Calculated properties

(NH4)3NaSn4F12 (P1, triclinic)
functional: hybrid DFT (HSE06)
calculated least direct gap: 4.86 eV
calculated band gap with spin-orbit coupling: 4.85 eV